- Rh5Ge2Si (Pbam), (100) surface, 8.1 Å film: rev-vdW-DF2 workfunction 4.7 eV
- HfPd5In4(101) surface (P4/mmm), 9.7 Å film: vdW-DF3-opt1 workfunction 4.7 eV
- Fe2Ir5Ni2, (001)-oriented slab, about 11 Å thick (on the ordered crystal's own axes), with Cu for the outermost Fe: vdW-DF-C09 workfunction 5.1 eV
- La2Y3(11-20) surface (R-3m), 3.6 Å film: r2SCAN meta-GGA (remark: doubtful: the cells may differ in a second way, such as a distortion that only some of them made, so their differences needn't come from the stated change) workfunction 2.7 eV
- Pd2Sn(10-10) surface (P-62m), 6.4 Å film: BEEF-vdW workfunction 4.7 eV
- In3SbTe2 (indium antimony telluride) (P-3m1), (10-10) surface plane, 14.9 Å film: DFT (PBEsol) workfunction 4.4 eV
- Ti2CSb(11-20) surface (R-3m), 6.4 Å film: HISS workfunction 3.8 eV
- Ta2NbGa2 (P4/mbm), (100) surface, 10.3 Å film: HSE06 hybrid DFT workfunction 4.3 eV
- CeRh2Sn2 (P4/nmm), (100) surface, 8.8 Å film: DFT (PBEsol) workfunction 4.2 eV
- Sc2Zn2Sn(100) surface (P4/mbm), 13.6 Å film: r2SCAN+SOC workfunction 3.5 eV
- PtNi3Al6(11-20) surface (P3m1), 6.1 Å film: r2SCAN meta-GGA workfunction 4.8 eV
- V9W(010) surface (P21/m), 8.4 Å film: r2SCAN+SOC workfunction 4.9 eV
- Ti5TaCo6(010) surface (Cmmm), 6.3 Å film: DFT (PBEsol) workfunction 4.2 eV
- Si4C(11-20) surface (R-3m), 3.5 Å film: DFT (PBEsol) (remark: doubtful) workfunction 4.7 eV
- CoIn8(10-10) surface (P-62m), 13.5 Å film: HISS workfunction 4.1 eV
- IrCo7Ni2(100) surface (C2/m), 6.2 Å film: r2SCAN meta-GGA workfunction 4.5 eV
- Pd8Au(100) surface (I4/mmm), 4.1 Å film: WC workfunction 4.5 eV
- Ca2AlSi(010) surface (Amm2), 11.1 Å film: HSE06 hybrid DFT (remark: doubtful: the smearing may have much effect on the result) workfunction 3.4 eV
- Pd6Sb2P(10-10) surface (P-62m), 12.0 Å film: HSEsol workfunction 4.7 eV
- W2IrRh (P4/mmm), (110) surface, 5.8 Å film: HSE06 hybrid DFT workfunction 4.6 eV
- SrRhZn, (100)-oriented slab, about 9 Å thick (on the ordered crystal's own axes), with Ru for the outermost Rh: HSE12s (remark: doubtful) workfunction 2.2 eV
- BaPtZnIn(11-20) surface (R3m), 6.7 Å film: HISS+SOC workfunction 2.9 eV
- Y4CoAg(010) surface (C2/c), 12.1 Å film: HISS workfunction 3.2 eV
- CoPt2Pd (R-3m), (11-20) surface, 6.8 Å film: HSE06 hybrid DFT workfunction 4.7 eV